Calculations on the (110) surface plane of zinc germanium nitride (ZnGeN2) (space group I-42d) (6.4 Å slab) with DFT (r2SCAN) yield an electron affinity of 4.29 eV.

With hybrid DFT (HSE06), we obtain for selenium incorporated on the nitrogen sublattice (Se_N) (next to 1 Hf and 5 Ti) in HfTi2VN4 (space group P4mm) (1 out of 16) a density of states within about 0.4 eV of the Fermi level of 0.169 states/eV per atom, a spin polarisation near the Fermi level of -12.54 %, a net spin moment of the cell of 10.46 μB and a largest spin moment on one atom of 2.024 μB.